rev-vdW-DF2 predicts that the band of the rock of CH3 bonded to Si (mixed with the bend of OH bonded to two Al; the highest in wavenumber of 3 such; 2 modes per cell) at the reacting site before the step O-SiMe3* + Al2Me6 → O-Al2Me5* + SiMe4 (earlier: SiMe3(NMe2) binds at O-H and loses NMe2 as HNMe2) on hydroxylated α-Al2O3(0001), with 15.3 bridging OH per nm² (1.4 nm² cell) (remark: not checked against measurements) has an out-of-plane IR intensity per cell of 31 km/mol. HISS gives Ga on Si's site near the interface of SiO2 on the polar faces of Al0.25Ga0.75N (6.0 Å into the amorphous SiO2 from interface 1, the metal face, (0001), of Al0.25Ga0.75N against SiO2, at a site bonded to 4 O) (remark: one site in one model; involves a charge at which the stack's own anions bond to each other; the same calculation in HSE06 missed its lab check) an ε(+1/0) − E_VBM, Al0.25Ga0.75N of 0.72 eV. optB88-vdW//rev-vdW-DF2 predicts that the reaction H2* → 2 H* on Al-terminated D023-ZrAl3(110) (remark: not checked against measurements) has an energy change of the surface reaction, each species adsorbed on its own of -0.48 eV. RPBE//rev-vdW-DF2 predicts that the formation of SiH2N(CH3)2* and H* from SiH3N(CH3)2* on the Co/Si-terminated CoSi(100) slab at an initial coverage of 13.7 Si* per nm² (supercell area of 1.17 nm²) (remark: it binds differently on the clean surface) has a change in transition-state energy from the clean surface, with both energies relative to the gas of 1.52 eV. DFT-r2SCAN predicts that trigonal Al3Pd2 in P-3m1 (D5_13, shear on the (0001) plane in the [-12-10] direction, remaining stresses relaxed to zero) (remark: the indices depend on the axes' setting, which may be turned 180° about c from the usual one) has an E_strain at shear strain γ = 18.4% of 110.7 meV per atom, an E_strain at shear strain γ = 18.8% of 115.2 meV per atom, an E_strain at shear strain γ = 19.2% of 119.6 meV per atom and an E_strain at shear strain γ = 21% of 129.0 meV per atom. B2GP-PLYP-D3(BJ)//ωB97X-D3(BJ) predicts that the gas-phase dissociative electron attachment e⁻ + CoCp(CO)(thf) → CoCp(thf)⁻ (as loosely held pieces) + CO (thf: tetrahydrofuran) (remark: not checked against measurements; a ground state's spin is unsure; spin-contaminated) has a thermochemical threshold at 0 K of 1.04 eV. HSE06 on r²SCAN geometries predicts that an O atom (bonded to 3 In and 1 Ga; 3.11 Å from the defect) at an O vacancy holding two H (charge +2; as one H on metal and a hydroxyl; the missing O was bonded to 4 In; nearest metals In at 2.1 Å, In at 2.5 Å, In at 2.6 Å, In at 3.1 Å and In at 3.7 Å) in amorphous In-Ga-Zn-O (In:Ga:Zn = 3:1:1) (remark: such values missed their lab check; a learned potential made the glass) has a C_Q (e²qQ/h) of ¹⁷O of -2.31 MHz. rev-vdW-DF2 predicts that a single W-for-Ni substitution 4.3 Å under the terminating Al plane of NiAl(100) has a vertical position of W above the clean surface's outermost atoms of -4.22 angstrom, a W displacement from the ideal lattice site of 0.08 angstrom, a W–Al NN distance of 2.57 angstrom, a W–Ni NN distance of 2.90 angstrom, a q_Bader(W) of -2.68 e and a maximum host-atom displacement of 0.16 angstrom. DFT-r2SCAN predicts that tetragonal Al3Ta in I4/mmm (D022 lattice held at a constant hydrostatic pressure of 4 GPa and strained in tension along [001], other stresses relaxed, stress and strain counted from the state at pressure) (remark: past the first instability in r2SCAN) has a [100] lateral strain at a longitudinal tensile strain of 17.5% of -1.7 %, a [100] lateral strain at a longitudinal tensile strain of 20% of -1.8 %, a [100] lateral strain at a longitudinal tensile strain of 22.5% of -2.0 %, a [100] lateral strain at a longitudinal tensile strain of 25% of -2.1 %, a [100] lateral strain at a longitudinal tensile strain of 27.5% of -2.2 % and a [100] lateral strain at a longitudinal tensile strain of 30% of -2.3 %. binary-encounter-Bethe (BEB) theory on G0W0 levels//ωB97X-D3(BJ) predicts that gaseous Ni(CO)2 (name: dicarbonylnickel) (remark: not checked against measurements) has a total electron-impact ionization cross section Q_ion(8 eV) of 0.0246 Å², a total electron-impact ionization cross section Q_ion(10 eV) of 0.533 Å², a total electron-impact ionization cross section Q_ion(12 eV) of 1.06 Å², a total electron-impact ionization cross section Q_ion(15 eV) of 1.75 Å², a total electron-impact ionization cross section Q_ion(20 eV) of 3.42 Å² and a total electron-impact ionization cross section Q_ion(30 eV) of 6.36 Å². rev-vdW-DF2 on r²SCAN+rVV10 geometries gives the reaction Zr-O + H2 → Zr-H + H-O of one molecule with one Zr-O bond in a-Zr2Al2O7 (one typical site with d(Zr–O) = 2.21 Å, CN(attacked Zr) = 7 O, CN(leaving O) = 2 Al + 1 Zr, angles at O = 97° and 139° to this bond) (remark: barely checked against measurements; a learned potential made the glass; probably about 0.2 eV too low, to judge by coupled cluster on molecules; the search is unsure in glasses with a metal; the attacked bond doesn't fully break; a higher saddle may lie on the way) a transition-state energy relative to the gas-phase molecule and pristine glass of 2.51 eV. r²SCAN ΔSCF on r²SCAN+rVV10 geometries gives a surface O atom (bonded to 3 Hf, and to N of the adsorbate; 1.2 Å below the adsorbate-free surface's top heavy atom) beside intact adsorbed NH on hydroxylated monoclinic HfO2(-111), with 2.3 terminal OH and 2.3 bridging OH per nm² (coverage 0.76 per nm²) (remark: its lab check passed, but had no case like this) an EB(O 1s) (adsorbate-free surface E_vac = 0, calibrated to one experimental line) of 537.15 eV, an O 1s core-level shift with respect to the substrate line of 1.95 eV, an O 1s initial-state shift vs. the substrate line of 1.61 eV and an O 1s final-state shift vs. the substrate line of 0.34 eV.